DFT results

uncovered Mo(110) substrate, one impact of a neutral 25 eV Kr atom, perpendicular incidence, nominal impact point 0.1 Å from the topmost Mo, incidence axis 0.10 Å from Mo in the top layer and 1.47 Å from Mo 2.1 Å below that layer, Ts = 0 K, depth zero at the host's topmost atom and increasing into the bulk
functional: r²SCAN molecular dynamics
remark: one trajectory, not a mean
potential energy change at 1.3 fs: -0.04 eV
potential energy change at 9.8 fs: -0.05 eV
potential energy change at 18.4 fs: 0.03 eV
potential energy change at 27 fs: 1.07 eV
potential energy change at 36.4 fs: 10.78 eV
potential energy change at 41 fs: 14.85 eV

rearranged form of amorphous Si3N4 with F and NH, one impact of a neutral 35 eV Ar atom, incident along the normal, on a line that passes 1.77 Å from H 0.7 Å above the top and 1.30 Å from N at the top, slab at 0 K, depths below the host's highest atom, negative above it
functional: r²SCAN molecular dynamics
remark: one trajectory, not a mean; a learned potential made the glass
potential energy change at 30.6 fs: 16.68 eV
potential energy change at 45 fs: 18.66 eV
potential energy change at 78.8 fs: 21.24 eV
potential energy change at 118.1 fs: 18.05 eV
potential energy change at 170.9 fs: 16.56 eV
potential energy change at 205.9 fs: 15.53 eV

Si(100)-(2×1):F with one F per dimer Si atom, one impact of a neutral 35 eV Ar atom, θin = 0°, aimed 0.1 Å from the topmost atom, here F, along a line 0.11 Å from F 1.5 Å above the top and 0.60 Å from Si in the top level, surface at 0 K, depth below the host's top atom, negative if above
functional: r²SCAN molecular dynamics
remark: one trajectory, not a mean
potential energy change at 479.4 fs: 15.83 eV
potential energy change at 521.4 fs: 14.74 eV

bare TiN(100) surface, one impact of a neutral 25 eV Cl atom, incidence angle 0° from the normal, aimed 0.1 Å from the highest Ti, line passing an Ti (depth 0.2 Å) at 0.10 Å and an N (depth 2.2 Å) at 0.10 Å, 0 K, depths below the host's topmost atom, negative if above
functional: r²SCAN molecular dynamics
remark: one trajectory, not a mean
potential energy change at 44.7 fs: 11.59 eV
potential energy change at 86 fs: 8.73 eV
potential energy change at 209.4 fs: 10.60 eV

amorphous HfO2 loaded with 7.5 nm⁻² HCl, starting from the bare surface, recoil ejection of HfCl4 from the surface, single trajectory, E_recoil = 4.046 eV, whole-group kick of HfCl4 (shared ligands counted) outward along the normal, 2 Hf-Cl + 2 Cl-Hf anchoring bonds, Hf depth 2.09 Å below the highest atom, 1.19 nm² cell at 0 K
functional: r²SCAN molecular dynamics
remark: may be off, as the trajectory didn't conserve energy well; a learned potential made the glass
potential energy change at 514.3 fs: 2.78 eV
potential energy change at 625.3 fs: 2.74 eV
potential energy change at 737.8 fs: 2.64 eV

bare GaP(110), recoil ejection of Ga from the surface, kick along the outward normal to the Ga atom, which has 3 Ga-P bonds to the surface and lies 0.60 Å below the highest atom, 1.25 nm² cell at 0 K, one trajectory after a recoil of 7.103 eV
functional: r²SCAN molecular dynamics
potential energy change at 13.39 fs: 0.82 eV
potential energy change at 24.66 fs: 1.86 eV
potential energy change at 40.1 fs: 2.92 eV
potential energy change at 54.31 fs: 3.38 eV
potential energy change at 72.34 fs: 3.83 eV
potential energy change at 91.89 fs: 4.38 eV

Cl-modified Ru(0001) (1.3 Cl nm⁻² added to the bare surface), recoil ejection of RuCl from the surface, kick along the outward normal to the group fragment of 1 Ru and 1 Cl as a whole with ligands that it shared with its neighbours, which has 9 Ru-Ru and 2 Cl-Ru bonds to the surface and whose Ru lies 1.95 Å below the highest atom, 0.76 nm² cell at 0 K, one trajectory after a recoil of 8.844 eV
functional: r²SCAN molecular dynamics
potential energy change at 15.64 fs: 1.22 eV
potential energy change at 32.31 fs: 2.56 eV
potential energy change at 50.37 fs: 3.76 eV
potential energy change at 71.49 fs: 5.16 eV
potential energy change at 94.24 fs: 6.07 eV
potential energy change at 124.44 fs: 7.08 eV

reconstructed (001) facet of bare monoclinic ZrO2, recoil ejection of O from the surface, T = 0 K, cell area A = 1.07 nm², E_recoil = 12.44 eV, outward and ⊥ surface, O bound to 3 substrate Zr atoms, height −1.62 Å relative to the topmost atom, single trajectory
functional: r²SCAN molecular dynamics
potential energy change at 4.45 fs: 0.77 eV
potential energy change at 9.11 fs: 2.13 eV
potential energy change at 13.29 fs: 3.67 eV
potential energy change at 19.02 fs: 5.88 eV
potential energy change at 25.66 fs: 7.02 eV
potential energy change at 31.9 fs: 7.84 eV

initially bare Ge(100), with buckled dimers (p(2×2)), then modified (added O: 0.8 per nm²), recoil ejection of O from the surface, kick along the outward normal to the O atom, which has 2 O-Ge bonds to the surface and is outermost, 1.28 nm² cell at 0 K, one trajectory after a recoil of 7.036 eV
functional: r²SCAN molecular dynamics
potential energy change at 5.98 fs: 1.00 eV
potential energy change at 12.84 fs: 3.06 eV
potential energy change at 20.2 fs: 4.66 eV
potential energy change at 32.3 fs: 5.21 eV
potential energy change at 47.17 fs: 5.37 eV
potential energy change at 64.37 fs: 5.37 eV

uncovered Cu(100) substrate, one impact of a neutral 25 eV Ar atom, normally incident, aimed 0.95 Å from one top-layer Cu atom and 1.75 Å from another, substrate temperature 0 K, depths relative to the highest substrate atom, negative above it
functional: r²SCAN molecular dynamics
remark: one trajectory, not a mean
potential energy change at 1.2 fs: -0.03 eV
potential energy change at 7.1 fs: -0.02 eV
potential energy change at 13 fs: 0.16 eV
potential energy change at 19 fs: 1.17 eV
potential energy change at 25.3 fs: 6.78 eV
potential energy change at 29.9 fs: 11.96 eV

GaN(0001), with OH on three in four of the top Ga atoms and H2O on the rest, recoil ejection of H2O from the surface, kick along the outward normal to the group H2O as a whole, which has 1 O-Ga bond to the surface and whose O lies 0.52 Å below the highest atom, 1.05 nm² cell at 0 K, one trajectory after a recoil of 2.574 eV
functional: r²SCAN molecular dynamics
remark: may be off, as the trajectory didn't conserve energy well
potential energy change at 10.3 fs: 0.67 eV
potential energy change at 23.8 fs: 1.35 eV
potential energy change at 38.8 fs: 1.73 eV
potential energy change at 56.8 fs: 1.91 eV
potential energy change at 76.3 fs: 1.98 eV

hydroxylated α-Al2O3(1-102), with 4.1 terminal OH and 4.1 bridging OH per nm², recoil ejection of Al(OH) from the surface, kick along the outward normal to the group Al(OH) as a whole, which has 5 Al-O bonds to the surface and whose Al lies 2.26 Å below the highest atom, 1.22 nm² cell at 0 K, one trajectory after a recoil of 20.88 eV
functional: r²SCAN molecular dynamics
potential energy change at 5.63 fs: 1.33 eV
potential energy change at 11.48 fs: 3.86 eV
potential energy change at 17.89 fs: 6.64 eV
potential energy change at 25.24 fs: 9.27 eV
potential energy change at 32.32 fs: 11.04 eV
potential energy change at 42.82 fs: 12.24 eV

monolayer of MoS2, then modified (added Cl: 2.9 per nm²), recoil ejection of Cl from the surface, kick along the outward normal to the Cl atom, which has 2 Cl-Mo bonds to the surface and lies 4.29 Å below the highest atom, 1.40 nm² cell at 0 K, one trajectory after a recoil of 4.789 eV
functional: r²SCAN molecular dynamics
potential energy change at 10.26 fs: 0.68 eV
potential energy change at 22.49 fs: 1.84 eV
potential energy change at 37.43 fs: 2.67 eV
potential energy change at 55.65 fs: 2.77 eV
potential energy change at 76.33 fs: 2.85 eV
potential energy change at 99.82 fs: 3.22 eV

reconstructed OH-terminated amorphous InGaZnO4 surface after OH-to-Br exchange at 6.9 nm⁻², recoil ejection of InBr from the surface, outward normal recoil of the entire InBr group, E = 8.896 eV (3 In-O + 2 In-Br bonds to the substrate, In depth 1.83 Å from the topmost atom), 1.16 nm² lateral cell, 0 K, 1 trajectory
functional: r²SCAN molecular dynamics
remark: a learned potential made the glass
potential energy change at 197.04 fs: 6.13 eV
potential energy change at 248.04 fs: 6.01 eV
potential energy change at 305.03 fs: 5.74 eV
potential energy change at 374.03 fs: 6.27 eV
potential energy change at 437.03 fs: 6.37 eV

uncovered W(110) substrate, one impact of a neutral 50 eV Ar atom, normally incident, aimed 1.57 Å from one top-layer W atom and 1.69 Å from another, substrate temperature 0 K, depths relative to the highest substrate atom, negative above it
functional: r²SCAN molecular dynamics
remark: one trajectory, not a mean
potential energy change at 28.2 fs: 25.73 eV
potential energy change at 34.9 fs: 24.41 eV
potential energy change at 39.4 fs: 33.40 eV
potential energy change at 49.1 fs: 13.92 eV
potential energy change at 67.7 fs: 19.17 eV
potential energy change at 92.3 fs: 20.55 eV

bare bixbyite In2O3(111), recoil ejection of In from the surface, T = 0 K, cell area A = 1.78 nm², E_recoil = 15.89 eV, outward and ⊥ surface, In bound to 5 substrate O atoms, height −0.87 Å relative to the topmost atom, single trajectory
functional: r²SCAN molecular dynamics
potential energy change at 90.52 fs: 9.23 eV
potential energy change at 108.52 fs: 9.94 eV
potential energy change at 126.52 fs: 10.53 eV
potential energy change at 147.52 fs: 11.06 eV
potential energy change at 168.52 fs: 11.30 eV